First-principles data

[LAK with a full core hole on r2SCAN geometries] amorphous In-Zn-O with In:Zn = 2:1, O atom (neighbours Zn at 1.93 Å (which has 4 O), Zn at 1.96 Å (5 O), In at 2.01 Å (5 O), Zn at 2.07 Å (5 O)), pristine, quenched model 2, 1 eV broadening, energies calibrated against the measured ZnO peak (remark: such values missed their lab check; a learned potential made the glass): rising-edge energy at 0.25 Mb in the O K-edge absorption spectrum = 531.58 eV, absorption-weighted mean photon energy ⟨E⟩ at the O K edge from 528 to 548 eV = 538.92 eV, oxygen K-edge absorption peak energy (1st of 3 peaks) = 535.1 eV, O K-edge XAS peak position (peak 2 of 3) = 537.6 eV, oxygen K-edge NEXAFS peak position (3rd peak out of 3) = 545.9 eV
[r2SCAN with half a core hole] amorphous In-Ga-Zn oxide (In:Ga:Zn = 1:4:1), O atom (of a hydroxyl; neighbours Ga at 1.90 Å (which has 4 O), Ga at 2.05 Å (5 O); H at 0.984 Å; 0.98 Å from the defect) at interstitial H (charge +1; as a hydroxyl; nearest metals Ga at 2.4 Å, Ga at 2.4 Å, Ga at 2.8 Å, Zn at 3.0 Å and Ga at 3.1 Å), 1 eV broadening, energy scale calibrated to ZnO's measured peak (remark: such values missed their lab check; a learned potential made the glass): rising-edge energy at 0.25 Mb in the O K-edge absorption spectrum = 534.11 eV, absorption-weighted mean photon energy ⟨E⟩ at the O K edge from 528 to 548 eV = 540.08 eV, position of the only O K-edge absorption peak = 539.5 eV
[r2SCAN with half a core hole] low-density amorphous InGaZnO₄ (5.53 g/cm³), O atom (neighbours Zn at 1.87 Å (which has 4 O), In at 2.03 Å (4 O), In at 2.08 Å (5 O)), pristine, quenched model 6, 1 eV broadening, energies calibrated against the measured ZnO peak (remark: such values missed their lab check; a learned potential made the glass): rising-edge energy at 0.25 Mb in the O K-edge absorption spectrum = 531.44 eV, absorption-weighted mean photon energy ⟨E⟩ at the O K edge from 528 to 548 eV = 538.66 eV, oxygen K-edge absorption peak energy (1st of 4 peaks) = 533.4 eV, O K-edge XAS peak position (peak 2 of 4) = 535.5 eV, oxygen K-edge NEXAFS peak position (3rd peak out of 4) = 537.6 eV, O K-edge XAS peak position (4th of 4 peaks) = 543.5 eV
[LAK with a full core hole on r2SCAN geometries] amorphous Ga-Zn oxide (Ga:Zn = 5:1), O atom (neighbours Ga at 1.85 Å (which has 4 O), Ga at 1.87 Å (5 O), Zn at 2.08 Å (4 O)), defect-free, quenched sample 2, 1 eV broadening, energy scale calibrated to ZnO's measured peak (remark: such values missed their lab check; a learned potential made the glass): rising-edge energy at 0.25 Mb in the O K-edge absorption spectrum = 532.66 eV, absorption-weighted mean photon energy ⟨E⟩ at the O K edge from 528 to 548 eV = 538.40 eV, oxygen K-edge absorption peak energy (1st of 2 peaks) = 534.3 eV, O K-edge XAS peak position (peak 2 of 2) = 537.5 eV
[r2SCAN with half a core hole] amorphous In-Ga-O with In:Ga = 3:1, O atom (neighbours Ga at 1.93 Å (which has 4 O), In at 2.14 Å (4 O), Ga at 2.22 Å (5 O), In at 2.24 Å (5 O)), pristine, quenched model 7, 1 eV broadening, energies calibrated against the measured ZnO peak (remark: such values missed their lab check; a learned potential made the glass): rising-edge energy at 0.25 Mb in the O K-edge absorption spectrum = 532.08 eV, absorption-weighted mean photon energy ⟨E⟩ at the O K edge from 528 to 548 eV = 538.52 eV, oxygen K-edge absorption peak energy (1st of 3 peaks) = 534.4 eV, O K-edge XAS peak position (peak 2 of 3) = 537.0 eV, oxygen K-edge NEXAFS peak position (3rd peak out of 3) = 539.9 eV
[LAK with a full core hole on r2SCAN geometries] a-InGaZnO (In:Ga:Zn = 10:1:1), O atom (neighbours In at 2.12 Å (which has 6 O), In at 2.15 Å (6 O), In at 2.15 Å (6 O), In at 2.49 Å (6 O)), pristine, quenched model 6, 1 eV broadening, energies calibrated against the measured ZnO peak (remark: such values missed their lab check; a learned potential made the glass): rising-edge energy at 0.25 Mb in the O K-edge absorption spectrum = 531.01 eV, absorption-weighted mean photon energy ⟨E⟩ at the O K edge from 528 to 548 eV = 538.14 eV, oxygen K-edge absorption peak energy (1st of 2 peaks) = 533.3 eV, O K-edge XAS peak position (peak 2 of 2) = 537.9 eV
[LAK with a full core hole on r2SCAN geometries] amorphous Ga2O3, O atom (neighbours Ga at 1.91 Å (which has 5 O), Ga at 1.96 Å (4 O), Ga at 1.97 Å (5 O), Ga at 2.14 Å (4 O)), defect-free, quenched sample 5, 1 eV broadening, energy scale calibrated to ZnO's measured peak (remark: such values missed their lab check; a learned potential made the glass): rising-edge energy at 0.25 Mb in the O K-edge absorption spectrum = 533.74 eV, absorption-weighted mean photon energy ⟨E⟩ at the O K edge from 528 to 548 eV = 538.65 eV, oxygen K-edge absorption peak energy (1st of 3 peaks) = 536.2 eV, O K-edge XAS peak position (peak 2 of 3) = 539.4 eV, oxygen K-edge NEXAFS peak position (3rd peak out of 3) = 544.8 eV
[r2SCAN with a full core hole] amorphous In-Ga-Zn oxide (In:Ga:Zn = 2:3:1), O atom (neighbours Ga at 1.94 Å (which has 6 O), Ga at 1.97 Å (5 O), In at 2.06 Å (5 O); 2.81 Å from the defect) at an O vacancy (charge 0; the missing O was bonded to 2 In and 1 Ga; nearest metals In at 2.2 Å, In at 2.3 Å, Ga at 2.9 Å, In at 3.0 Å and Zn at 3.4 Å), 1 eV broadening, energy scale calibrated to ZnO's measured peak (remark: such values missed their lab check; a learned potential made the glass; it may ionize in a larger cell): rising-edge energy at 0.25 Mb in the O K-edge absorption spectrum = 530.68 eV, absorption-weighted mean photon energy ⟨E⟩ at the O K edge from 528 to 548 eV = 538.79 eV, oxygen K-edge absorption peak energy (1st of 3 peaks) = 531.3 eV, O K-edge XAS peak position (peak 2 of 3) = 534.8 eV, oxygen K-edge NEXAFS peak position (3rd peak out of 3) = 540.5 eV
[r2SCAN with a full core hole] amorphous In-Ga oxide (In:Ga = 2:1), O atom (neighbours Ga at 1.91 Å (which has 4 O), In at 2.11 Å (5 O), In at 2.17 Å (6 O), Ga at 2.19 Å (5 O)), defect-free, quenched sample 1, 1 eV broadening, energy scale calibrated to ZnO's measured peak (remark: such values missed their lab check; a learned potential made the glass): rising-edge energy at 0.25 Mb in the O K-edge absorption spectrum = 532.04 eV, absorption-weighted mean photon energy ⟨E⟩ at the O K edge from 528 to 548 eV = 538.74 eV, oxygen K-edge absorption peak energy (1st of 3 peaks) = 533.7 eV, O K-edge XAS peak position (peak 2 of 3) = 539.0 eV, oxygen K-edge NEXAFS peak position (3rd peak out of 3) = 545.0 eV
[r2SCAN with a full core hole] amorphous Ga-Zn oxide (Ga:Zn = 2:1), O atom (of a hydroxyl; neighbours Ga at 1.88 Å (which has 4 O), Ga at 1.93 Å (5 O); H at 0.973 Å; 0.97 Å from the defect) at interstitial H (charge +1; as a hydroxyl; nearest metals Ga at 2.5 Å, Ga at 2.6 Å, Ga at 2.7 Å, Zn at 2.9 Å and Ga at 2.9 Å), 1 eV broadening, energy scale calibrated to ZnO's measured peak (remark: such values missed their lab check; a learned potential made the glass; includes a lasting rearrangement of the glass): rising-edge energy at 0.25 Mb in the O K-edge absorption spectrum = 534.69 eV, absorption-weighted mean photon energy ⟨E⟩ at the O K edge from 528 to 548 eV = 539.82 eV, oxygen K-edge absorption peak energy (1st of 2 peaks) = 537.7 eV, O K-edge XAS peak position (peak 2 of 2) = 545.6 eV
[LAK with a full core hole on r2SCAN geometries] amorphous In-Ga-Zn oxide (In:Ga:Zn = 3:2:1), O atom (of a hydroxyl; neighbours Ga at 1.87 Å (which has 4 O), In at 2.18 Å (6 O); H at 1.028 Å; 1.03 Å from the defect) at interstitial H (charge +1; as a hydroxyl; nearest metals Ga at 2.3 Å, Zn at 2.5 Å, Ga at 2.7 Å, In at 2.7 Å and Ga at 3.0 Å), 1 eV broadening, energy scale calibrated to ZnO's measured peak (remark: such values missed their lab check; a learned potential made the glass): rising-edge energy at 0.25 Mb in the O K-edge absorption spectrum = 533.54 eV, absorption-weighted mean photon energy ⟨E⟩ at the O K edge from 528 to 548 eV = 539.63 eV, oxygen K-edge absorption peak energy (1st of 2 peaks) = 535.1 eV, O K-edge XAS peak position (peak 2 of 2) = 540.2 eV
[LAK with a full core hole on r2SCAN geometries] amorphous In-Zn-O with In:Zn = 5:1, O atom (of those within 4 Å) whose 1s level changes most at an O vacancy (charge +2) (remark: such values missed their lab check; a learned potential made the glass; some sites aren't minima in HSE06; some sites include a lasting rearrangement of the glass): O K-edge onset (σ = 0.25 Mb, 1 eV broadening, calibrated to expt. ZnO peak, avg. of 34 sites) = 531.12 eV, lowest O K-edge XAS onset energy among 34 sites (at a cross section of 0.25 Mb, broadened by 1 eV, aligned to the experimental ZnO peak) = 529.92 eV, photon energy at which the O K-edge absorption cross-section rises to 0.25 Mb (highest of 34 sites, 1 eV broadening, calibrated on the experimental ZnO peak) = 531.72 eV, 1σ(E_onset) for O K-edge absorption over 34 sites = 0.38 eV, average O K-edge XAS onset for the 4 atoms with 2 In and 1 Zn nearest neighbors (σ_abs = 0.25 Mb, 1 eV broadening, calibrated against the measured peak of ZnO) = 531.15 eV, arithmetic mean of the oxygen K-edge onsets of the 7 sites whose bonding environment is 3 In (defined at 0.25 Mb, 1 eV spectral broadening, energy axis calibrated with the measured ZnO peak) = 530.64 eV
[LAK with a full core hole on r2SCAN geometries] amorphous In-Ga-O with In:Ga = 1:2, O atom (neighbours Ga at 1.82 Å (which has 4 O), In at 2.06 Å (5 O), In at 2.12 Å (6 O)), pristine, quenched model 6, 1 eV broadening, energies calibrated against the measured ZnO peak (remark: such values missed their lab check; a learned potential made the glass): rising-edge energy at 0.25 Mb in the O K-edge absorption spectrum = 532.19 eV, absorption-weighted mean photon energy ⟨E⟩ at the O K edge from 528 to 548 eV = 538.43 eV, position of the only O K-edge absorption peak = 535.1 eV
[r2SCAN with a full core hole] a-InGaZnO (In:Ga:Zn = 2:1:1), O atom (neighbours Ga at 1.97 Å (which has 4 O), Ga at 1.99 Å (4 O), Zn at 2.11 Å (4 O), In at 2.30 Å (6 O); 2.21 Å from the defect) at an O vacancy (charge +2; the missing O was bonded to 1 In, 1 Ga and 1 Zn; nearest metals Ga at 2.1 Å, Zn at 2.1 Å, In at 2.3 Å, In at 3.7 Å and In at 3.8 Å), 1 eV broadening, energies calibrated against the measured ZnO peak (remark: such values missed their lab check; a learned potential made the glass): rising-edge energy at 0.25 Mb in the O K-edge absorption spectrum = 532.09 eV, absorption-weighted mean photon energy ⟨E⟩ at the O K edge from 528 to 548 eV = 538.43 eV, oxygen K-edge absorption peak energy (1st of 2 peaks) = 534.4 eV, O K-edge XAS peak position (peak 2 of 2) = 543.6 eV